DFT results

Formula	Symmetry	Method	Result
RhPtIn2	P4/mmm	r2SCAN meta-GGA	unscreened plasma energy of free electrons 6.15 eV; least unscreened plasma energy over polarisations 4.16 eV; lowest plasmon 12.10 eV; plasmonic quality −ε1/ε2 at 633 nm 0.13; sunlight absorbed by an opaque piece 38 %; daylight through a 10 nm film 36 %
BaZn2Si2	I4/mmm	r2SCAN meta-GGA	unscreened plasma energy of free electrons 3.90 eV; least unscreened plasma energy over polarisations 3.16 eV; lowest plasmon 12.87 eV; sunlight absorbed by an opaque piece 49 %; daylight through a 10 nm film 20 %; width of hyperbolic range 0.00 eV
Mg3In7	C2/m	r2SCAN meta-GGA	unscreened plasma energy of free electrons 7.73 eV; least unscreened plasma energy over polarisations 7.23 eV; lowest plasmon 11.34 eV; plasmonic quality −ε1/ε2 at 633 nm 2.4; sunlight absorbed by an opaque piece 11 %; daylight through a 10 nm film 14 %
Pd5GeSi	P4/mmm	r2SCAN meta-GGA	unscreened plasma energy of free electrons 3.39 eV; lowest plasmon 15.93 eV; plasmonic quality −ε1/ε2 at 633 nm 0.45; sunlight absorbed by an opaque piece 35 %; daylight through a 10 nm film 21 %; width of hyperbolic range 0.00 eV
NbMoPt6	Pmm2	r2SCAN meta-GGA	unscreened plasma energy of free electrons 3.37 eV; least unscreened plasma energy over polarisations 2.03 eV; sunlight absorbed by an opaque piece 38 %; daylight through a 10 nm film 10 %; width of hyperbolic range 0.00 eV; mean interband ε2 from 800 to 2500 nm 44
Ag4Ga2Al3	P3m1	r2SCAN meta-GGA	unscreened plasma energy of free electrons 7.39 eV; least unscreened plasma energy over polarisations 6.49 eV; lowest plasmon 11.82 eV; plasmonic quality −ε1/ε2 at 633 nm 1.7; sunlight absorbed by an opaque piece 16 %; daylight through a 10 nm film 16 %
Sr2Ag5Zn12	R-3m	r2SCAN meta-GGA	unscreened plasma energy of free electrons 4.65 eV; least unscreened plasma energy over polarisations 4.41 eV; lowest plasmon 10.10 eV; plasmonic quality −ε1/ε2 at 633 nm 1.3; sunlight absorbed by an opaque piece 22 %; daylight through a 10 nm film 28 %
Sc4Ga5Si2	P2/m	r2SCAN meta-GGA	unscreened plasma energy of free electrons 3.75 eV; least unscreened plasma energy over polarisations 3.28 eV; lowest plasmon 14.77 eV; sunlight absorbed by an opaque piece 42 %; daylight through a 10 nm film 22 %; width of hyperbolic range 0.00 eV
Ta2Ru5P	Pbam	r2SCAN meta-GGA	unscreened plasma energy of free electrons 2.78 eV; least unscreened plasma energy over polarisations 2.39 eV; lowest plasmon 17.50 eV; sunlight absorbed by an opaque piece 44 %; daylight through a 10 nm film 15 %; width of hyperbolic range 0.00 eV
YTaN2	Pnma	r2SCAN meta-GGA	unscreened plasma energy of free electrons 1.65 eV; least unscreened plasma energy over polarisations 1.31 eV; lowest plasmon 14.80 eV; sunlight absorbed by an opaque piece 54 %; daylight through a 10 nm film 36 %; width of hyperbolic range 0.00 eV
Mg3Zn9Al2	Immm	r2SCAN meta-GGA	unscreened plasma energy of free electrons 6.70 eV; least unscreened plasma energy over polarisations 6.38 eV; lowest plasmon 12.54 eV; plasmonic quality −ε1/ε2 at 633 nm 0.48; sunlight absorbed by an opaque piece 22 %; daylight through a 10 nm film 10 %
Y6Ge2BiSe3	C2/m	r2SCAN+rVV10	unscreened plasma energy of free electrons 3.08 eV; least unscreened plasma energy over polarisations 2.92 eV; lowest plasmon 15.69 eV; interband onset 0.70 eV; sunlight absorbed by an opaque piece 63 %; daylight through a 10 nm film 43 %
CaRh6Si4	P-6m2	r2SCAN meta-GGA	unscreened plasma energy of free electrons 3.38 eV; least unscreened plasma energy over polarisations 3.32 eV; lowest plasmon 19.62 eV; sunlight absorbed by an opaque piece 46 %; daylight through a 10 nm film 22 %; width of hyperbolic range 0.00 eV
Mg3Au3Ga2	C2/m	r2SCAN meta-GGA	unscreened plasma energy of free electrons 7.30 eV; least unscreened plasma energy over polarisations 7.06 eV; lowest plasmon 10.58 eV; plasmonic quality −ε1/ε2 at 633 nm 1.4; sunlight absorbed by an opaque piece 17 %; daylight through a 10 nm film 19 %
Mg3RhPt2	P4/mmm	r2SCAN meta-GGA	unscreened plasma energy of free electrons 5.22 eV; least unscreened plasma energy over polarisations 5.04 eV; lowest plasmon 15.57 eV; plasmonic quality −ε1/ε2 at 633 nm 1.0; sunlight absorbed by an opaque piece 29 %; daylight through a 10 nm film 31 %
Pd5CuIn2	Pbam	r2SCAN meta-GGA	unscreened plasma energy of free electrons 4.55 eV; least unscreened plasma energy over polarisations 4.22 eV; plasmonic quality −ε1/ε2 at 633 nm 0.58; sunlight absorbed by an opaque piece 35 %; daylight through a 10 nm film 25 %; width of hyperbolic range 0.00 eV
V2Ni5Ir2	P-1	r2SCAN meta-GGA	unscreened plasma energy of free electrons 2.90 eV; least unscreened plasma energy over polarisations 2.49 eV; lowest plasmon 23.24 eV; plasmonic quality −ε1/ε2 at 633 nm 0.02; sunlight absorbed by an opaque piece 32 %; daylight through a 10 nm film 9 %
Y5Bi4As	I4/mmm	r2SCAN+rVV10	unscreened plasma energy of free electrons 1.86 eV; lowest plasmon 15.12 eV; sunlight absorbed by an opaque piece 60 %; daylight through a 10 nm film 33 %; width of hyperbolic range 0.00 eV; mean interband ε2 from 800 to 2500 nm 8.8
Sc4GeSe3	Cmmm	r2SCAN meta-GGA	unscreened plasma energy of free electrons 4.15 eV; least unscreened plasma energy over polarisations 4.05 eV; lowest plasmon 18.15 eV; sunlight absorbed by an opaque piece 58 %; daylight through a 10 nm film 42 %; width of hyperbolic range 0.00 eV
Zr2Ni2Sn	P4/mbm	r2SCAN meta-GGA	unscreened plasma energy of free electrons 3.69 eV; least unscreened plasma energy over polarisations 2.44 eV; lowest plasmon 16.18 eV; sunlight absorbed by an opaque piece 42 %; daylight through a 10 nm film 18 %; width of hyperbolic range 0.13 eV
MgZr2Ti	P4/mmm	r2SCAN meta-GGA	unscreened plasma energy of free electrons 3.49 eV; least unscreened plasma energy over polarisations 3.03 eV; plasmonic quality −ε1/ε2 at 633 nm 0.20; sunlight absorbed by an opaque piece 37 %; daylight through a 10 nm film 17 %; mean interband ε2 from 800 to 2500 nm 41
Zr2C	Pnma	r2SCAN meta-GGA	unscreened plasma energy of free electrons 3.01 eV; least unscreened plasma energy over polarisations 2.66 eV; lowest plasmon 16.32 eV; sunlight absorbed by an opaque piece 51 %; daylight through a 10 nm film 39 %; width of hyperbolic range 0.00 eV
Zr2RuRh	P4/mmm	r2SCAN meta-GGA	unscreened plasma energy of free electrons 5.10 eV; lowest plasmon 11.57 eV; plasmonic quality −ε1/ε2 at 633 nm 0.01; sunlight absorbed by an opaque piece 43 %; daylight through a 10 nm film 31 %; width of hyperbolic range 0.00 eV
Ag2Ta2O7	Fd-3m	r2SCAN meta-GGA	unscreened plasma energy of free electrons 1.48 eV; sunlight absorbed by an opaque piece 77 %; daylight through a 10 nm film 86 %; mean interband ε2 from 800 to 2500 nm 7.0